Simulation summary

Task: estimate the PBEsol+DMFT at 600 K with U = 6.6 eV and a fixed double counting result for Sr3Fe2B4C4AsP [#41] (u: 6.6, double counting: fixed, bands: pbesol, kelvin: 600).
Answer: relative DMFT spectral weight of the magnetic ions at the poorer gap edge (taken as 0 for no gap or a gap set by a wide band) 0.00 %